1. Na3FeSc2Ir2O9 [P-6m2]: HSE theoretical smallest direct band-gap energy E_g,dir 1.61 eV